VCoAs in Pnma, temp. 300 K / DFT-r2SCAN / single-grain lattice thermal conductivity κ<sub>l</sub> (a axis, 100 nm grain): 9.4 W/(m·K) / single-grain lattice thermal conductivity κ<sub>l</sub> (b axis, 100 nm grain): 10 W/(m·K) / single-grain lattice thermal conductivity κ<sub>l</sub> (c axis, 100 nm grain): 10 W/(m·K)
BaY<sub>2</sub>PdO<sub>5</sub> in P4/mbm, temp. 600 K / DFT-r2SCAN / single-grain lattice thermal conductivity κ<sub>l</sub> (a axis, 100 nm grain): 1.6 W/(m·K) / single-grain lattice thermal conductivity κ<sub>l</sub> (b axis, 100 nm grain): 1.6 W/(m·K) / single-grain lattice thermal conductivity κ<sub>l</sub> (c axis, 100 nm grain): 2.1 W/(m·K)
Ba<sub>3</sub>As<sub>2</sub>O in Pbam, temp. 300 K / r2SCAN+rVV10 / single-grain lattice thermal conductivity κ<sub>l</sub> (a axis, 100 nm grain): 0.70 W/(m·K) / single-grain lattice thermal conductivity κ<sub>l</sub> (b axis, 100 nm grain): 0.63 W/(m·K) / single-grain lattice thermal conductivity κ<sub>l</sub> (c axis, 100 nm grain): 1.3 W/(m·K)
NiRhTaO<sub>6</sub> in P4<sub>2</sub>nm, temp. 300 K / r2SCAN+U / single-grain lattice thermal conductivity κ<sub>l</sub> (a axis, 100 nm grain): 3.8 W/(m·K) / single-grain lattice thermal conductivity κ<sub>l</sub> (b axis, 100 nm grain): 3.8 W/(m·K) / single-grain lattice thermal conductivity κ<sub>l</sub> (c axis, 100 nm grain): 3.6 W/(m·K)
Sr<sub>2</sub>Zr<sub>3</sub>O<sub>8</sub> in C2/m, temp. 300 K / DFT-r2SCAN / single-grain lattice thermal conductivity κ<sub>l</sub> (a axis, 100 nm grain): 3.1 W/(m·K) / single-grain lattice thermal conductivity κ<sub>l</sub> (b axis, 100 nm grain): 4.2 W/(m·K) / single-grain lattice thermal conductivity κ<sub>l</sub> (c axis, 100 nm grain): 4.7 W/(m·K)
rhombohedral CoZrF6 in R-3, at 300 K / r2SCAN+U / single-grain lattice thermal conductivity κ<sub>l</sub> (a axis, 100 nm grain): 2.3 W/(m·K) / single-grain lattice thermal conductivity κ<sub>l</sub> (b axis, 100 nm grain): 2.3 W/(m·K) / single-grain lattice thermal conductivity κ<sub>l</sub> (c axis, 100 nm grain): 2.8 W/(m·K)
Sr<sub>2</sub>MgBiSb in Cmc2<sub>1</sub>, temp. 600 K / r2SCAN+rVV10 / single-grain lattice thermal conductivity κ<sub>l</sub> (a axis, 100 nm grain): 0.95 W/(m·K) / single-grain lattice thermal conductivity κ<sub>l</sub> (b axis, 100 nm grain): 0.57 W/(m·K) / single-grain lattice thermal conductivity κ<sub>l</sub> (c axis, 100 nm grain): 0.70 W/(m·K)
InSbSe<sub>4</sub> in P2/m, temp. 600 K / r2SCAN+rVV10 / single-grain lattice thermal conductivity κ<sub>l</sub> (a axis, 100 nm grain): 0.36 W/(m·K) / single-grain lattice thermal conductivity κ<sub>l</sub> (b axis, 100 nm grain): 2.6 W/(m·K) / single-grain lattice thermal conductivity κ<sub>l</sub> (c axis, 100 nm grain): 2.2 W/(m·K)
BaSrO<sub>2</sub> in R-3m, temp. 300 K / DFT-r2SCAN / single-grain lattice thermal conductivity κ<sub>l</sub> (a axis, 100 nm grain): 3.1 W/(m·K) / single-grain lattice thermal conductivity κ<sub>l</sub> (b axis, 100 nm grain): 3.1 W/(m·K) / single-grain lattice thermal conductivity κ<sub>l</sub> (c axis, 100 nm grain): 2.8 W/(m·K)
Cd<sub>2</sub>SiO<sub>4</sub> in Fddd, temp. 300 K / DFT-r2SCAN / single-grain lattice thermal conductivity κ<sub>l</sub> (a axis, 100 nm grain): 2.4 W/(m·K) / single-grain lattice thermal conductivity κ<sub>l</sub> (b axis, 100 nm grain): 2.4 W/(m·K) / single-grain lattice thermal conductivity κ<sub>l</sub> (c axis, 100 nm grain): 3.1 W/(m·K)
YGaIrO6 in P-31c, at 300 K / DFT-r2SCAN / single-grain lattice thermal conductivity κ<sub>l</sub> (a axis, 100 nm grain): 4.9 W/(m·K) / single-grain lattice thermal conductivity κ<sub>l</sub> (b axis, 100 nm grain): 4.9 W/(m·K) / single-grain lattice thermal conductivity κ<sub>l</sub> (c axis, 100 nm grain): 3.9 W/(m·K)
Cs<sub>2</sub>PdAs<sub>2</sub> in Cmcm, temp. 300 K / r2SCAN+rVV10 / single-grain lattice thermal conductivity κ<sub>l</sub> (a axis, 100 nm grain): 0.55 W/(m·K) / single-grain lattice thermal conductivity κ<sub>l</sub> (b axis, 100 nm grain): 0.38 W/(m·K) / single-grain lattice thermal conductivity κ<sub>l</sub> (c axis, 100 nm grain): 0.88 W/(m·K)